Simulation summary

DFT-PBEsol predicts that the (001) cubic OSSn surface (P2₁3, no. 198) (11.5 Å film) has a mean distance to the nearest neighbour of 2.167 Å, a distance between the film's outermost nuclei of 10.94 Å and a shortest distance between two atoms of 1.969 Å.
DFT-PBE gives tetragonal CsIKNO₈ (I4̄m2, no. 119) (remark: doubtful) a mean distance to the nearest neighbour of 1.832 Å and a mean distance from Cs to its 4 nearest neighbours of 3.250 Å.
DFT-PBEsol predicts that the (110) tetragonal ordered W₀.₆Mo₀.₄ surface (I4/mmm, no. 139) (6.7 Å film) has a mean distance to the nearest neighbour of 2.658 Å, a distance between the film's outermost nuclei of 4.311 Å and a shortest distance between two atoms of 2.653 Å.
PBE+D3(BJ) gives a sheet of In3GaS4 (Cm) (2 layers) a mean distance to the nearest neighbour of 2.459 Å, a height between the outermost atoms of 13.16 Å and a mean spacing of the layers of 7.988 Å.
DFT-PBE gives a (101̄0)-oriented surface of hexagonal SiC (carborundum) (P6₃/mmc, no. 194) (10.0 Å film) a mean distance to the nearest neighbour of 2.005 Å, a distance between the film's outermost nuclei of 8.926 Å and a shortest distance between two atoms of 1.970 Å.
DFT-PBE predicts that the (010) monoclinic ordered Hf₀.₅Ti₀.₅O₂ surface (P2₁/m, no. 11) (3.6 Å film) has a mean distance to the nearest neighbour of 1.874 Å, a distance between the film's outermost nuclei of 2.623 Å and a shortest distance between two atoms of 1.810 Å.
DFT-PBE predicts that the (110) orthorhombic ordered Zr₀.₅Ti₀.₅Si₂ surface (F222, no. 22) (6.4 Å film) has a mean distance to the nearest neighbour of 2.504 Å, a distance between the film's outermost nuclei of 5.714 Å and a shortest distance between two atoms of 2.433 Å.
PBE+D3(BJ) gives a sheet of HfTaPtSe6 (Cm) (1 layer) a mean distance to the nearest neighbour of 2.549 Å, a height between the outermost atoms of 3.332 Å, a lattice constant a of 3.636 Å and a lattice constant b of 18.47 Å.
DFT-PBE predicts that the (112̄0) hexagonal Ga₂Y surface (P6/mmm, no. 191) (12.7 Å film) has a mean distance to the nearest neighbour of 2.713 Å, a distance between the film's outermost nuclei of 11.12 Å and a shortest distance between two atoms of 2.443 Å.
DFT-PBEsol gives the (112̄0) hexagonal HfMoN₂ surface (P6̄m2, no. 187) (5.9 Å film) a mean distance to the nearest neighbour of 2.074 Å, a distance between the film's outermost nuclei of 4.531 Å and a shortest distance between two atoms of 1.997 Å.
DFT-PBE gives the (100) tetragonal SeTa₂ surface (P4/nmm, no. 129) (5.0 Å film) a mean distance to the nearest neighbour of 2.603 Å, a distance between the film's outermost nuclei of 3.800 Å and a shortest distance between two atoms of 2.538 Å.
DFT-PBE predicts that the (010) monoclinic Al₃InP₂Sb₂ surface (Cm, no. 8) (10.6 Å film) has a mean distance to the nearest neighbour of 2.467 Å, a distance between the film's outermost nuclei of 9.289 Å and a shortest distance between two atoms of 2.319 Å.
DFT-PBEsol gives the (11-20) surface of InGaPSb (P3m1) (6.3 Å film) a mean distance to the nearest neighbour of 2.455 Å, a distance between the film's outermost nuclei of 4.859 Å and a shortest distance between two atoms of 2.300 Å.
DFT-PBE gives a (0001)-oriented surface of hexagonal NbC (columbium carbide) (P6₃/mmc, no. 194) (8.9 Å film) a mean distance to the nearest neighbour of 2.102 Å, a distance between the film's outermost nuclei of 6.719 Å and a shortest distance between two atoms of 2.057 Å.
DFT-PBE predicts that the (110) tetragonal AlNiRuTa surface (P4mm, no. 99) (8.6 Å film) has a mean distance to the nearest neighbour of 2.538 Å, a distance between the film's outermost nuclei of 6.789 Å and a shortest distance between two atoms of 2.473 Å.
PBE+D3(BJ) predicts that a 2D sheet of hexagonal ordered In₀.₅Ga₀.₅S (P6₃mc, no. 186) (1 layer) has a mean distance to the nearest neighbour of 2.444 Å, a height between the outermost atoms of 4.950 Å and a lattice constant a of 3.721 Å.
DFT-r2SCAN gives a (100)-oriented surface of tetragonal CaN₂ (calcium pernitride) (I4/mmm, no. 139) (3.5 Å film) a mean distance to the nearest neighbour of 1.623 Å, a distance between the film's outermost nuclei of 1.896 Å and a shortest distance between two atoms of 1.239 Å.
DFT-PBEsol predicts that the (112̄0) hexagonal ordered Ta₀.₅Nb₀.₅N surface (P6̄m2, no. 187) (5.9 Å film) has a mean distance to the nearest neighbour of 2.058 Å, a distance between the film's outermost nuclei of 4.356 Å and a shortest distance between two atoms of 1.991 Å.
DFT-PBEsol predicts that the (11-20) surface of LaGa2 (P6/mmm) (10.7 Å film) has a mean distance to the nearest neighbour of 2.764 Å, a distance between the film's outermost nuclei of 8.762 Å and a shortest distance between two atoms of 2.465 Å.
DFT-PBE gives the (101̄0) trigonal Ni₂Pd surface (P3̄m1, no. 164) (11.4 Å film) a mean distance to the nearest neighbour of 2.464 Å, a distance between the film's outermost nuclei of 9.676 Å and a shortest distance between two atoms of 2.397 Å.
DFT-r2SCAN gives the (11-20) surface of ScGa3C3 (P-6m2) (5.1 Å film) a mean distance to the nearest neighbour of 1.984 Å, a distance between the film's outermost nuclei of 3.789 Å and a shortest distance between two atoms of 1.885 Å.
DFT-PBEsol gives the (112̄0) rhombohedral BiGaInSb surface (R3m, no. 160) (9.1 Å film) a mean distance to the nearest neighbour of 2.731 Å, a distance between the film's outermost nuclei of 7.942 Å and a shortest distance between two atoms of 2.653 Å.
DFT-r2SCAN gives a 2D sheet of Bi₂OS₂ a mean distance to the nearest neighbour of 2.380 Å, a height between the outermost atoms of 3.423 Å, a lattice constant a of 4.237 Å, a lattice constant b of 10.37 Å and a mean distance from Bi to its 3 nearest neighbours of 2.452 Å.
DFT-PBEsol predicts that the (100) surface of Cs2FI (P4/mbm) (8.7 Å film) has a mean distance to the nearest neighbour of 3.025 Å, a distance between the film's outermost nuclei of 6.895 Å and a shortest distance between two atoms of 2.743 Å.
PBE+D3(BJ) predicts that a 2D sheet of trigonal MoSSe (P3̄m1, no. 164) (2 layers) has a mean distance to the nearest neighbour of 2.446 Å, a height between the outermost atoms of 9.407 Å and a mean spacing of the layers of 6.103 Å.
DFT-PBE predicts that the (001) surface of In6Al (C2/m) (9.4 Å film) has a mean distance to the nearest neighbour of 3.178 Å, a distance between the film's outermost nuclei of 7.963 Å and a shortest distance between two atoms of 3.132 Å.
DFT-PBE gives a 2D sheet of PbPt₂S₃Se₅Sn a mean distance to the nearest neighbour of 2.523 Å, a height between the outermost atoms of 3.384 Å, a lattice constant a of 3.778 Å, a lattice constant b of 13.05 Å, a mean distance from Sn to its 6 nearest neighbours of 2.695 Å and a mean distance from Pb to its 6 nearest neighbours of 2.772 Å.
rev-vdW-DF2 predicts that a 2D sheet of rhombohedral C (carbon) (R3̄m, no. 166) (2 layers) has a mean distance to the nearest neighbour of 1.423 Å, a height between the outermost atoms of 3.568 Å and a mean spacing of the layers of 3.568 Å.
rev-vdW-DF2 gives a sheet of BAs (P-6m2) (2 layers) a mean distance to the nearest neighbour of 1.956 Å, a height between the outermost atoms of 3.748 Å and a mean spacing of the layers of 3.694 Å.
DFT-PBE gives the (112̄0) trigonal BeSe₂Zn surface (P3m1, no. 156) (3.9 Å film) a mean distance to the nearest neighbour of 2.216 Å, a distance between the film's outermost nuclei of 2.494 Å and a shortest distance between two atoms of 2.154 Å.
DFT-PBEsol predicts that the (110) cubic HfW surface (Pm3̄m, no. 221) (9.3 Å film) has a mean distance to the nearest neighbour of 2.757 Å, a distance between the film's outermost nuclei of 6.995 Å and a shortest distance between two atoms of 2.739 Å.
DFT-PBEsol predicts that the (010) orthorhombic Mo₂W surface (Cmmm, no. 65) (13.3 Å film) has a mean distance to the nearest neighbour of 2.663 Å, a distance between the film's outermost nuclei of 10.94 Å and a shortest distance between two atoms of 2.630 Å.